DFT results

r²SCAN+rVV10 predicts that a substrate-free ZrO2 film with a thickness of 8 cation layers, cut parallel to the (010) plane of the polar Pca21 crystal (c-axis polarization, substitution of 2 F for one O on both sides of the slab (2 per side, cell area 27 Å²)) (remark: not checked against measurements) has a d_1,2 (cation layers numbered from the surface, mean of both surfaces) of 2.566 Å, a d_2,3 (cation layers numbered from the surface, mean of both surfaces) of 2.660 Å, a d_3,4 (cation layers numbered from the surface, mean of both surfaces) of 2.393 Å and a d_4,5 (cation layers numbered from the surface, mean of both surfaces) of 2.695 Å.
r²SCAN+rVV10 gives a substrate-free Hf0.5Zr0.5O2 film with a thickness of 6 cation layers, cut parallel to the (001) plane of the polar Pca21 crystal (polar axis c, Hf and Zr in alternate planes, at +3% biaxial strain, bare, faces named by its polarization as cut) (remark: not checked against measurements; the film left that phase as it relaxed, and what it became depends on the search) a cation layer 1–2 spacing (numbering from the +P face) of 2.191 Å, a cation layer 2–3 spacing (numbering from the +P face) of 2.784 Å, a cation layer 3–4 spacing (numbering from the +P face) of 2.235 Å, a cation layer 4–5 spacing (numbering from the +P face) of 2.785 Å and a cation layer 5–6 spacing (numbering from the +P face) of 2.191 Å.
r²SCAN+rVV10 predicts that an isolated slab with 3 metal-atom layers built from bulk P21/c HfO2 in the (111) orientation (clean slab) (remark: not checked against measurements) has a d_1,2 (cation layers numbered from the surface, mean of both surfaces) of 2.802 Å.
r²SCAN+rVV10 gives I41/amd TiO2 (anatase) as a freestanding (110) slab 10 cation layers thick (clean slab) (remark: not checked against measurements) a d_1,2 (cation layers numbered from the surface, mean of both surfaces) of 0.772 Å, a d_2,3 (cation layers numbered from the surface, mean of both surfaces) of 1.687 Å, a d_3,4 (cation layers numbered from the surface, mean of both surfaces) of 1.105 Å, a d_4,5 (cation layers numbered from the surface, mean of both surfaces) of 1.521 Å and a d_5,6 (cation layers numbered from the surface, mean of both surfaces) of 1.171 Å.